| compound | method | E − E_initial [eV] |
|---|---|---|
| Al2O3: the α-Al2O3(0001) surface with 1 O and 3 H added, structure f67b8b | PBEsol | -1.10 |